formula  space group  case  method  remark  ionization energy [eV]  measured
Ge3Sn  R3m  (11-20) surface, 4.2 Å film, hydrogen-capped  PBE  -  4.97  -
Zn2SSe  P3m1  (11-20) surface, 5.9 Å film  PBE  -  6.07  -
MoWS4  C2/m  2D slab, layer count 1  r2SCAN  -  6.02  -
(010)-oriented InAl3N4 surface  Cm  6.4 Å slab  PBEsol  -  5.65  -
In2O3 (indium oxide)  -  (0001) slab, thickness ~10 Å, Y replacing the outermost In atoms  PBE0@PBE  -  5.29  -
(11-20)-oriented CdHg2Te3 surface  P3m1  4.6 Å slab  LDA  -  5.43  -
GeSb2Se2Te2  R3m  2D slab, 2 ML  HSE06  doubtful: the step to a band edge, which was taken from another method's bands, may not hold here  5.27  -
(11-20)-oriented beta-sodium disulfide surface  -  8.9 Å slab  r2SCAN  -  4.19  -
(010)-oriented α-tin monosulfide surface  Pnma  4.0 Å slab  PBEsol  -  5.21  SnS (Pnma): ionisation energy = 4.71 eV (single crystal, 300 K, XPS)
(11-20)-oriented InBP2 surface  R3m  5.4 Å slab  PBE  -  4.24  -
Mg2ZnCl6  C2/m  2D slab, 2 ML  PBE+D3(BJ)  -  7.96  -
(110)-oriented B1 magnesium oxide surface  -  6.0 Å slab  revTPSS  -  4.70  MgO (Fm-3m): ionisation energy = 6.7 eV (MIES)